Computed values

1. 3C-SiC in F-43m, Y on Si's site, charge -1, no free-carrier scattering, 1e20 defects/cm³: HSE06 (partly with r2SCAN force constants) + T-matrix and Boltzmann transport (remark: the same calculation in r2SCAN missed its lab check on dopants that give free carriers; the defect's scattering is probably a little low; may not be converged in the phonon mesh; from a small supercell, whose images affect the defect strongly) reduction of the lattice thermal conductivity at 300 K 62 %, added thermal resistivity at 300 K 3.1 m K/kW